First-principles data

* triclinic InPdTe4 in P-1: r²SCAN+rVV10 E_exfol 33.5 meV Å⁻², exfoliation energy per unit area without the van der Waals term 17.2 meV Å⁻²